## orthorhombic GaAlZn4Sr2Ge2 [Amm2, orthorhombic]
r2SCAN results
mean Al–neighbor distance (5 nearest neighbors): 2.576 angstrom